Simulation summary

According to PBE0-D3(BJ)//ωB97X-D3(BJ), the gas-phase dissociative electron attachment e⁻ + NiCl2(tmeda) → NiCl(tmeda) + Cl⁻ (tmeda: tetramethylethylenediamine) (remark: not checked against measurements) has a thermochemical threshold energy at 0 K of 0.18 eV.